Computed values

When gaseous NiMe2(tmeda)⁺ (doublet, cation of: dimethyl(tetramethylethylenediamine)nickel) is calculated with ωB97X-D3(BJ), the widest angle at nickel between Ni–C and Ni–N bonds is 165 ° and the θ(N–Ni–N) is 87 °.